DFT results

When MgBeSe2 (No. 122) is calculated with DFT-r2SCAN, the static permittivity is 7.6.

We ran DFT-r2SCAN on NiAs-type MgSe and found that its static permittivity is 14.8.

When NiAs-type MgTe (No. 194) ((11-20)-plane biaxial strain: +1.5%) is calculated with DFT-r2SCAN, the static permittivity is 20.2. When unstrained MgTe (β, wurtzite, P63mc) is measured, the static permittivity is 6.1.

We ran DFT-PBEsol on BaSr2Al2MoO9 (No. 164) and found that its static permittivity is 28.3.